Simulation summary

compound & space group & system & theory & remark & result \\
\hline
Be$_3$Zn$_3$SiGe$_5$As$_{12}$ & C2 & - & PET-MAD-S 1.6 (machine-learned potential) & - & arithmetic mean of the Voigt and Reuss shear moduli 45.72 GPa; Young's modulus E in the Hill approximation 112.2 GPa; highest zone-center phonon frequency of the computed cell 511.7 cm⁻¹; mixing enthalpy with respect to C2 BeZnSi$_2$As$_4$ and C2 BeZnGe$_2$As$_4$ 0.104 meV/atom; Hill-averaged Poisson ratio 0.227; polycrystalline longitudinal elastic wave velocity v$_l$ 5.105 km/s \\
Cu$_2$ZrTeS$_2$ & C2/m & - & PET-OMAD-S (machine-learned potential) & - & volume per atom 19.7 Å^3/atom \\
Ti$_4$Rh$_3$ & R$\bar{3}$ & neutral carbon interstitial, 28-atom supercell & r2SCAN+D3(BJ)-ATM & - & electronic density of states near the Fermi level (within about 0.4 eV) 0.913 states/eV per atom \\
α-cristobalite silica & P4$_1$2$_1$2 & palladium at the silicon position, on 1 of 8 sublattice sites & HISS & - & calculated energy gap between occupied and unoccupied states 2.217 eV; M$_{tot}$ per cell 2 Bohr magnetons; largest local magnetic moment (spin contribution) 0.749 Bohr magnetons \\
Sn$_4$S$_3$SeTe$_4$ & P3m1 & neutral tin vacancy defect (site 1 of 4), 36-atom supercell & DFT (LDA) & - & electronic density of states near the Fermi level (within about 0.4 eV) 0.311 states/eV per atom \\
SrGeN2 & P21/c & neutral N vacancy (3-fold site), 32-atom cell, from the pure elements & DFT-HSE06 & - & ΔE$_f$ 2.33 eV \\
Mg$_2$YAu$_2$ & I4/mmm & (100) face, slab thickness = 8.1 Å & WC & doubtful: it includes the strain energy of another functional's geometry & surface energy per unit area 1.20 J/m2 \\
AuAgSn$_2$ & P2$_1$/m & - & DFT-r2SCAN & - & closest atom–atom distance 2.830 angstrom \\
BaFeO6I & P312 & neutral O vacancy, 27-atom cell & PBEsol+DMFT & not the ground state & largest screened d-shell local moment in the paramagnetic phase 4.708 Bohr magnetons; max. instantaneous d moment 4.736 Bohr magnetons \\
FeCoPt$_5$Ni$_3$ & Cm & - & EAM (force field) & - & volume per atom 12.7 Å^3/atom \\
cesium dibromoiodide & R$\bar{3}$m & (11$\bar{2}$0) face, slab thickness = 9.6 Å & vdW-DF3-opt1 & - & ionization potential (IP) 5.81 eV \\
Ba2Zn2AsSbF2 & P4mm & neutral Zn vacancy, 32-atom cell, from the pure elements & DFT-PBEsol & doubtful & ΔE$_f$ 1.17 eV \\
Mg$_2$LaAg & F$\bar{4}$3m & - & DFT (LDA) & - & electronic density of states near the Fermi level (within about 0.4 eV) 0.619 states/eV per atom \\
RbBr2Cl & Cm & (010) surface, 7.7 Å film & DFT-PBEsol & - & surface energy per unit area 0.12 J/m2 \\
CoPtNi$_2$Al$_4$ & P4mm & manganese at the cobalt position, on 1 of 4 sublattice sites & PET-OMat-S (machine-learned potential) & - & substitution energy 0.64 eV \\
CdHgZn2Te4 & P-4m2 & Se substituting for Te (next to 2 Hg and 2 Zn), 25% Se & RS-DDH & - & calculated largest energy gap near the Fermi level 1.059 eV; calculated energy gap between occupied and unoccupied states 1.059 eV \\
CoAu3Al6 & P3m1 & (11-20) surface, 6.3 Å film & DFT-HSE06 & - & calculated E$_{gap}$ 0.00 eV \\
MgYPd & Pnma & (001) face, slab thickness = 8.6 Å & PET-MAD-S 1.6 (machine-learned potential) & - & surface energy per unit area 1.20 J/m2 \\
Sn$_7$Ge$_2$Si$_7$ & P2 & neutral tin vacancy defect (site 1 of 5), relative to the pure elements, supercell of 32 atoms & DFT-r2SCAN & doubtful: a label or description may not fit the structure that was computed & ΔE$_f$ 2.04 eV \\
tin ditelluride & P6$_3$mc & aluminum at the tin position, on 1 of 8 sublattice sites & HSE06+D3(BJ) & - & substitution energy -0.45 eV \\
BaMnP$_2$Se$_8$ & P$\bar{3}$ & (10$\bar{1}$0) face, slab thickness = 10.5 Å & r2SCAN+rVV10 & doubtful: it includes the strain energy of another functional's geometry & surface energy per unit area 0.26 J/m2 \\
PdBiAs & P2$_1$3 & (001) face, slab thickness = 6.3 Å & DFT-HSE06 & doubtful: it includes the strain energy of another functional's geometry & surface energy per unit area 0.54 J/m2 \\
CdNiC$_2$O$_6$ & R$\bar{3}$ & neutral cadmium vacancy defect, 40-atom supercell & revM11 & - & calculated largest energy gap near the Fermi level 4.658 eV; M$_{tot}$ per cell 6 Bohr magnetons; largest local magnetic moment (spin contribution) 1.771 Bohr magnetons \\
BaAu$_2$Bi$_4$ & P4$_2$/mnm & - & DFT-PBEsol & - & ΔE$_f$ -0.35 eV per atom \\